| formula | symmetry | theory | result |
|---|---|---|---|
| SrCdSn₂O₆ | No. 148 | HSE06 | calculated band gap with spin-orbit coupling 3.53 eV; energy above competing phases 30 meV/atom |
| Pb2TiVO6 | I4mm | r²SCAN+U | energy of formation -2.31 eV per atom |